First-principles data

formula	space group	case	theory	remark	result
clean Pt(111) surface	-	surface Pt atom (bonded to 9 Pt, and to O of the adsorbate; 0.1 Å above the adsorbate-free surface's top heavy atom; one of 3 alike) beside reacted H2O2 (split into 2 × OH (on Pt)), surface coverage 0.94 nm⁻²	r²SCAN on r²SCAN+rVV10 geometries	other products may be lower	net Bader charge of the platinum atom in the ground state 0.18 e; Bader charge on Pt in the core-hole state, including the charge of the hole 0.20 e; range (max − min) of Pt 4f7/2 shifts over like atoms in the initial-state approximation 0.17 eV
cubic AlSb	F-43m, #216	hydrogen interstitial at the Al-core 30-degree Shockley partial, Burgers vector 1/6⟨112⟩, line along ⟨110⟩, glide plane (111), core structure: glide set, with its core atoms paired along the line, one defect per 17.5 Å of line	dielectric-dependent r²SCAN hybrid on r²SCAN geometries	the same calculation in r2SCAN missed its lab check in Si; includes the potential of a charged line, which depends on the cell	Eb to the dislocation (Eb > 0 attractive), EF at midgap, q_core = +1, q_bulk = -1 1.36 eV
gas-phase ion-pair formation e⁻ + Mo(CO)5(py) → Mo(CO)5⁻ + pyridine⁺ + e⁻	-	py: pyridine	r²SCAN-D4//ωB97X-D3(BJ)	not checked against measurements	minimum energy thermochemically required for the reaction at 0 K 8.12 eV
a-InGaZnO (In:Ga:Zn = 1:2:1)	-	Ga atom (bonded to 5 O at 1.85 to 2.22 Å), quenched structure 5, no defects	r²SCAN with semicore states	such values missed their lab check; a learned potential made the glass	C_Q(⁷¹Ga) 17.4 MHz
amorphous Al2O3 on amorphous InGa3Zn2O8	-	Al atom (bonded to 5 O at 1.81 to 2.11 Å; 2.0 Å from the defect's centre; 2.5 Å into the amorphous Al2O3 from the interface) at an O vacancy (charge 0; 1.9 Å into the amorphous Al2O3 from the interface) in a stack	PBEsol ΔSCF on HSE06 geometries	atoms' shifts narrowly missed their lab check; one small model of the interface; the frozen core made Al's shifts 12% off in test molecules	ΔEB(Al 2p) relative to the same atom in the defect-free system 0.55 eV; initial-state component of the Al 2p CLS vs. the same atom in the defect-free cell 0.84 eV; final-state contribution to the Al 2p core-level shift relative to the same atom without the defect -0.29 eV
aqueous-phase hydrolysis of the W-O linkage by H3O⁺ in the WO2(OH)-OWO2OH cluster representing WO3	-	no added explicit water, 1 mol L⁻¹ etchant, hydrolytic cleavage path	r²SCAN-D4/SMD//B3LYP-D4	this method missed its lab check; includes the metal's uptake of water; the metal may hold too few waters; with so few waters the separated reactants lie too high, so the etchant seems too reactive; forms with a further bridge, which can be much lower, were left out	G_rel of the reactant complex (RC) at 25 °C, with the infinitely separated reactants set to zero -16.6 kJ/mol; G_rel of the product complex (25 °C, reference: infinitely separated reactants) 19.9 kJ/mol
CaF2(111)	-	reaction Ca(NMe2)* + F* + HNMe2(g) → Ca(NMe2)2* + HF(g) at a top Ca atom (originally bonded to 7 F), 1.52 nm² cell	r²SCAN+rVV10	not checked against measurements; a state may be metastable	reaction energy of the ligand's uptake 2.17 eV
the reactant complex of the gas-phase protolysis RhCl3 + PH3 → Rh(PH2)Cl2 + HCl	-	singlet	ωB97X-D3(BJ)	-	d(H–Cl) for the bond formed by the reaction 3.11 angstrom; Mayer bond index of the H-Cl bond that the reaction creates 0.00
CoCl2(10-14) + 1 CoCl2 unit	-	reaction Co* + Cl* + HI(g) → CoI* + HCl(g) at the added Co atom (originally bonded to 4 Cl), A = 1.49 nm² per surface cell	HSE06-D3(BJ)//r²SCAN+rVV10	not checked against measurements	reaction energy of the ligand's uptake -0.18 eV
gas-phase protolysis Ir(acac)(CO)2 + (CH3)2NNH2 → Ir(CH3N(CH3)NH)(CO)2 + Hacac	-	Hacac: acetylacetone (enol), acac: acetylacetonate	ωB97X-D3(BJ)	-	entropy of reaction at 298 K and 1 bar 14.4 J/(mol K); ΔZPE_rxn -1.2 kJ/mol
amorphous ternary oxide containing indium and gallium in a mole ratio of 1 to 1	-	O atom (bonded to 1 In and 2 Ga; 3.46 Å from the defect) at an O vacancy with one H 2.1 Å away (charge -1; as H on metal; the missing O was bonded to 1 In and 2 Ga; the metals nearest to the vacant site are Ga at 1.4 Å, In at 1.7 Å, Ga at 2.5 Å, Ga at 3.4 Å and Ga at 3.4 Å)	HSE06 on r²SCAN geometries	such values missed their lab check; a learned potential made the glass; the structure isn't a minimum in HSE06; metals trap two of the electrons, and in HSE06 such forms are almost never as stable as charge +1	oxygen-17 quadrupolar coupling C_Q 6.59 MHz
added B atom in a-Ta39Al14N47	-	relaxed from the largest voids, site-averaged	RPBE on r²SCAN geometries	not checked against measurements; a learned potential made the glass	heat of solution relative to bulk B 0.84 eV
fluorine-passivated α-Al2O3(0001) with 10.2 fluorine atoms per nm²	-	reaction Al(DME)* + 3 F* → Al vacancy + AlF3(DME)(g) (DME = 1,2-dimethoxyethane) at a top Al atom (originally bonded to 3 F and 3 O), 1.37 nm² cell of a rebuilt version of the surface	r²SCAN+rVV10	not checked against measurements; a state may be metastable; the surface has many rebuilt forms, and lower ones may exist	E_des(etch product) 5.52 eV
hexagonal SiC	P6_3mc, #186	knocked-on carbon atom, 4H polytype, single trajectory of a 32.6 eV PKA on one of the inequivalent sites, coordinated by 4 Si, 192-atom supercell at 0 K, recoil direction about 3° from [10-10] and 59° from the direction to a bonded neighbor, impact parameter 0.7 Å with the Si atom 3.5 Å ahead	PBEsol on r²SCAN geometries	not checked against measurements; run without spin, though a magnetic state lies lower	E_stored (relaxed defect configuration) 10.70 eV
Y/P co-substituted Pca2₁ HfO2 (Y on 3.12% of cation sites, P on 3.12% of cation sites)	-	no applied stress, one quasirandom Hf30YPO64 supercell, single-domain homogeneous reversal, Pbcm-mediated, O crossing from one side of the cation planes to the other	r²SCAN+rVV10	this method missed its lab check; real films switch at far lower fields	intrinsic coercive field for forward switching, from the steepest slope of the energy path 35.1 MV/cm; backward intrinsic coercive field (maximum-slope estimate from the switching path) 40.1 MV/cm
amorphous Al2O3 layer between (110)-oriented tungsten electrodes with an additional 6.2 oxygen atoms per square nanometre	-	W atom (bonded to 1 O at 2.06 Å and 10 W at 2.69 to 3.25 Å; bonded to the added O; 4.4 Å into the electrode from the electrode's other outer plane) at interstitial O (3.3 Å into the electrode from the electrode's outer plane) in a stack	r²SCAN ΔSCF	atoms' shifts narrowly missed their lab check; one small model of the interface; the stack has a lower, rebuilt form	W 4f7/2 core-electron binding energy (CEBE) from the Fermi level, with one-line calibration to experiment 31.32 eV; W 4f XPS chemical shift from the mean line of the electrode interior in the defect-free stack 0.20 eV
a-InGaZnO (In:Ga:Zn = 3:2:1)	-	O atom (bonded to 1 In and 2 Ga; 2.73 Å from the defect) at an O vacancy holding two H (charge +2; as one H on metal and a hydroxyl; the missing O was bonded to 2 In and 2 Ga; nearest metals Ga at 1.7 Å, In at 2.3 Å, In at 2.4 Å, Ga at 2.6 Å and In at 3.5 Å)	r2SCAN	not checked against measurements; a learned potential made the glass; without the cell's charged background, about 0.2 eV higher per unit of positive charge; with the core hole its sign may differ	O 1s binding energy shift without final-state effects, relative to the O average in the defect-free film 0.32 eV; initial-state contribution to the O 1s binding energy shift, referenced to the same atom with no defect present 0.06 eV
non-crystalline As2Se3	-	reaction As-As + H2 → As-H + H-As of one molecule with one As-As bond, at one 2.54 Å bond picked for a low product, with the attacked As bonded to 2 Se and 1 As, and the leaving As to 2 Se and 1 As at angles of 84° and 114° to the bond	r²SCAN+rVV10	this method missed its lab check on reaction energies; a learned potential made the glass	energy of the product minus that of the free molecule plus the empty glass 0.15 eV
reduced-density amorphous SiO2	-	reaction Si-O + NH3 → Si-NH2 + H-O of one molecule with one Si-O bond, single 1.63 Å bond picked for low TS energy, attacked Si 4-fold coordinated by O, leaving O 2-fold coordinated by Si, bond angle at that O 125°	r²SCAN+rVV10	barely checked against measurements; the glass is a bond-switching model; probably about 0.2 eV too low, to judge by coupled cluster on molecules	ΔE‡ (relative to the separated gas molecule and glass) 0.63 eV; activation barrier ΔE‡ referenced to the molecule's most stable precursor state at the bond 1.48 eV
H3PO4 attack on a GaCl2(H2O)-NHGa(OH)2(H2O) cluster representing GaN with Ga–N bond rupture in aqueous medium	-	3 additional explicit waters, etchant concentration 1 mol/L, via initial coordination of the entering group to the metal	ωB97M-V/SMD//B3LYP-D4	this method missed its lab check; includes the metal's uptake of water; the metal may hold too few waters; forms with a further bridge, which can be much lower, were left out	G_rel of the reactant complex (RC) at 25 °C, with the infinitely separated reactants set to zero -3.9 kJ/mol; activation free energy from the separated reactants to the first transition state (Ga–O bond formation) at 25 °C 8.4 kJ/mol; Gibbs energy with respect to the infinitely separated reactants of the intermediate with the bond intact and a new group other than water coordinated to the metal at 25 °C -21.2 kJ/mol; Gibbs energy at 25 °C of the second transition state, where the gallium–nitrogen bond breaks, referenced to infinitely separated reactants 37.6 kJ/mol; G_rel of the product complex (25 °C, reference: infinitely separated reactants) -52.7 kJ/mol
amorphous InGaZnO4 with 6.9 OH/nm²	-	band of the Al-O stretch of OH bonded to Al and In (mixed with the Al-O stretch of OH bonded to Al and Zn; one mode per cell) at the reacting site after the step O-AlCl2* + H2O → O-AlCl(OH)* + HCl (earlier: AlCl3 monomer binds at O-H and loses Cl as HCl), A_cell = 1.2 nm²	PBEsol	not checked against measurements; one small patch, and a learned potential made the glass; the product may have lower forms	IR intensity per cell with the field normal to the surface 5.6 km/mol
bare Ru(0001)	-	band of the antisymmetric deformation of CH3 bonded to C (the lower in wavenumber of 2 such; one mode per cell) at the reacting site after the step AlMe2(OiPr) → AlMe(OiPr)* + Me*, 1.0 nm² cell	rev-vdW-DF2	not checked against measurements; the product may have lower forms	IR intensity per cell with the field normal to the surface 0.4 km/mol
baddeleyite-type HfO2	-	Sc_Hf-Ta_Hf associate, charge +1, spin 1/2, about C1 symmetry, nucleus: O with 3 Hf at 2.04 to 2.15 Å, 2.76 Å from the atom with the most spin	r²SCAN on HSE06 geometries	-	¹⁷O quadrupolar coupling constant CQ -1.33 MHz; spin density integrated over the atom's Voronoi cell 0.071 electrons
gas-phase dissociation BBr3(NHMe2) → BBr2(NHMe2) + Br	-	-	CCSD(T)//ωB97X-D3(BJ)	not checked against measurements	0 K bond dissociation energy 4.11 eV
non-crystalline GeSe	-	one N2 molecule, at one cell's bottleneck, in a ring of 8 Ge and 7 Se atoms, centred 2.31 Å from the nearest atom of the undisturbed glass, closest contact N to Ge 2.74 Å	transition-state theory on r²SCAN+rVV10	not checked against measurements; a learned potential made the glass; bonds of the glass change; a lower path may be missing; uncertain by an order of magnitude or more; a real film may be far more permeable	log10 permeability coefficient (mol m⁻¹ s⁻¹ Pa⁻¹) for that cell at 25 °C, dilute gas -47.4; log10 permeability coefficient (mol m⁻¹ s⁻¹ Pa⁻¹) for that cell at 200 °C, dilute gas -35.5; log10 permeability coefficient (mol m⁻¹ s⁻¹ Pa⁻¹) for that cell at 400 °C, dilute gas -29.4
subsurface interstitial F under the Si/Ti-terminated C54-TiSi2(131) surface	-	a < b < c axes, 1.4 F atoms/nm² coverage, favoured site 2.15 to 4.3 Å below the surface	rev-vdW-DF2	metastable, as a structure with a displaced host atom lies lower	largest atomic displacement in the host lattice 0.90 angstrom; deformation energy E_def of the host lattice 1.84 eV
otherwise clean (110)-oriented GaAs surface	-	reaction PH3(g) + Cl* → PH2* + HCl(g) (exchange with a surface group; the molecule's H atom bonds to the surface group's Cl atom, and the rest of the molecule stays on the surface) at a surface Ga atom, H bonded to a neighbouring As, A = 1.35 nm² per cell	r²SCAN+rVV10	-	zero-point energy correction to the activation energy from the adsorbed state -0.08 eV; zero-point correction to ETS, with the separated reactants as the zero of energy 0.00 eV; zero-point energy correction to the adsorption energy before reaction 0.08 eV; zero-point energy correction to the reaction energy from the separated reactants to the separated products -0.03 eV
monoclinic ZrO2	P2_1/c, #14	Nb_Zr-Sc_Zr associate, charge -1, spin 1/2, about C1 symmetry, nucleus: Zr with 7 O at 2.06 to 2.27 Å, 3.32 Å from the atom with the most spin	DD-PBE0 on HSE06 geometries	-	spin density integrated over the atom's Voronoi cell 0.000 electrons
amorphous ternary oxide containing indium and zinc in a mole ratio of 1 to 2	-	O atom (bonded to 2 In and 2 Zn; 3.70 Å from the defect) at interstitial H (charge +1; as a hydroxyl; nearest metals Zn at 2.4 Å, Zn at 2.4 Å, Zn at 2.5 Å, Zn at 2.6 Å and In at 2.8 Å)	HSE06 on r²SCAN geometries	such values missed their lab check; a learned potential made the glass	oxygen-17 quadrupolar coupling C_Q -3.44 MHz
heavily doped GaP (F-43m) with 1.56% substitution of P by S ([S] = 3.9×10²⁰ cm⁻³)	-	periodically repeated neutral dopants, lattice constants fixed at the undoped r2SCAN values, no SOC	LAK on r²SCAN geometries	not checked against measurements	VBM shift upon doping, with host-core alignment -0.031 eV; unfolded spectral weight of the valence band maximum 98 %; fraction of the valence band edge state on sulfur 0.5 %; CBM shift upon doping, with host-core alignment -0.038 eV; fraction of spectral weight preserved at the conduction band edge 91 %; proportion of the CBM wavefunction residing on S 2.8 %
SiH3SiH2SiH2 adsorbate on the CoSi(100) slab with mixed Co–Si termination and a pre-existing adlayer of 3.4 CH2CHCH2 units per nm²	-	lateral cell area: 1.17 nm²	r²SCAN+rVV10//rev-vdW-DF2	the same calculation in rev-vdW-DF2 missed its lab check on clean surfaces; the layer rearranges into a higher form than its reference, and a lower one may exist; the slab's lower magnetic state isn't used	formation energy referenced to gas-phase SiH4 and H2 -1.64 eV
amorphous In-Zn oxide (In:Zn = 1:3)	-	nearest metal to an H on metal at an O vacancy holding one H (charge -1; with two electrons trapped on metals)	HSE06 ΔSCF on r²SCAN geometries	not checked against measurements; a learned potential made the glass; without the cell's charged background, about 0.2 eV higher per unit of positive charge; most sites may ionize in a larger cell; some sites aren't minima in HSE06; some sites include a lasting rearrangement of the glass; most sites are probably less stable than at charge +1	average Zn 2p binding energy shift for 23 sites occupied by Zn, with respect to the Zn average in the defect-free film 0.04 eV; minimum Zn 2p core-level binding-energy shift over 23 Zn sites (relative to the Zn mean in the defect-free film) -0.38 eV; ΔBE(Zn 2p) relative to the Zn mean in the defect-free film (max of 23 Zn sites) 0.62 eV